Crystal, Space group, Theory, Volume per atom [A^3/atom]
orthorhombic CoWI5, Cmme, r²SCAN+U+rVV10, 38.7